Calculated properties

Task: estimate the r²SCAN result for Cd substituting for Co in Co (Fm-3m) (1 in 27).
Answer: lattice constant a 3.546 Å, mean distance from the doped site to its 12 nearest neighbours 2.582 Å and change in volume per atom 2.716 %